DFT results

compound  case  theory  remark  result
diffusion of the Ti vacancy along the (101) twin boundary in C54 TiSi2  with a the shortest axis and c the longest  r²SCAN  not checked against measurements  segregation energy from the same defect in bulk TiSi2 (negative if bound) -0.62 eV
a single Cu adatom on hydroxylated α-Al2O3(0001), with 15.3 bridging OH per nm²  unreacted with the surface  rev-vdW-DF2  the same calculation in r2SCAN+rVV10 missed its lab check  binding energy against the free atom (positive if bound) 0.85 eV
polar orthorhombic (Pca21) ZrO2 with Be on 3.12% of the cation sites and compensating vacancies on 1.56% of the O sites  (001)-oriented film, ε = -2% (biaxial), one Zr31BeO63 special quasirandom structure, monodomain, x1 along the long cell axis, x3 along P referenced to fluorite  r²SCAN  not checked against measurements  elastic constant C44 80 GPa; elastic constant C55 73 GPa; elastic constant C66 125 GPa
gaseous SiCl3(acac)  name: (acetylacetonato)trichlorosilane  ωB97X-D3(BJ)  -  shortest Si-Cl distance (center to ligand) 2.057 Å; longest Si-Cl distance (center to ligand) 2.111 Å; shortest Si-O distance (center to ligand) 1.717 Å; longest Si-O distance (center to ligand) 1.885 Å; smallest Cl-Si-Cl angle 95 degrees; largest Cl-Si-Cl angle 122 degrees
clean Co(0001)  bis(ethylcyclopentadienyl)ruthenium adsorbed on a full inhibitor layer of acetylacetone (enol) (bound by Hacac → C5H7O2* + ½ H2; 2.7 per nm²), 1.47 nm² periodic slab model  optB88-vdW//r2SCAN+rVV10  not checked against measurements  molecular adsorption energy (negative if bound) -0.95 eV
gas-phase dissociative electron attachment e⁻ + GeMe3(OPh) → GeMe3⁻ + OPh  -  ωB97M-V//ωB97X-D3(BJ)  not checked against measurements  thermochemical threshold energy at 0 K 2.14 eV
amorphous InGaZnO4 quenched at 270 K/ps  O atom (bonded to 2 In, 1 Ga and 1 Zn; to 2 In and 1 Ga without the defect; 3.74 Å from the defect) at interstitial H (charge +1; as a hydroxyl; nearest metals Zn at 2.3 Å, Zn at 2.4 Å, Ga at 2.5 Å, Ga at 2.8 Å and In at 3.2 Å)  LAK on r2SCAN geometries  such values missed their lab check; a learned potential made the glass  quadrupole coupling C_Q of ¹⁷O 4.54 MHz
single gas-phase pair of neutral Si and Bi atoms  lowest potential curve found, separated-atom asymptote set to zero  scalar-relativistic Hartree-Fock  not checked against measurements; lacks spin-orbit coupling, which matters here  interaction energy (1.6 Å apart) 13.49 eV; interaction energy (1.8 Å apart) 5.340 eV; interaction energy (2 Å apart) 1.691 eV; interaction energy (2.2 Å apart) 0.235 eV
face-centred cubic Ir(111) / Si / face-centred cubic Ir(111) stack with Si at 12.1 × 10¹⁴ cm⁻²  listed from the bottom up, close-packed rows parallel, the two leads twinned  r2SCAN + Landauer transport  this method missed its lab check on sharp joins of pure metals; an idealized interface  specific resistance 0.990 fΩ m²; mean electron reflection probability 65.2 %; Landauer conductance per area 0.6591 ×10¹⁵ S/m²
cubic Laves phase YRh2  r2SCAN-relaxed structure  r2SCAN+SOC + Boltzmann transport with a constant mean free path  the same calculation in r2SCAN missed its lab check  ordinary weak-field Hall coefficient at 295 K (negative if electron-like) 2.34 ×10⁻¹⁰ m³/C
β-SiC  F replacing C, defect charge of +3  HSE  rough, as a distortion around the defect is nearly unstable  stretching force constant between F and Si (the nearest Si) -1.8 eV/Å²; stretching force constant between F and Si (the 2nd to 4th nearest Si) -2.9 eV/Å²
cleavage of the Ga(OH)–Cl bond in gas-phase GaCl(OH)  -  ωB97M-V//ωB97X-D3(BJ)  not checked against measurements  bond dissociation energy at 0 K 2.07 eV